When SiCH3 on the Ni-terminated (100) surface of δ-Ni2Si (axes b < a < c) bearing 2.9 PF3 species per nm² (1.05 nm² of surface per periodic cell) is calculated with rev-vdW-DF2, the shortest bond from adsorbate Si to surface Ni is 2.34 Å, the shortest bond from adsorbate Si to surface Si is 2.51 Å, the C-H bond length within the adsorbate is 1.10 Å and the C-Si bond length within the adsorbate is 1.89 Å.